With TPSSh, we obtain for ordered Mg0.5Zn0.5Te (space group Pm) a calculated band gap of 2.40 eV.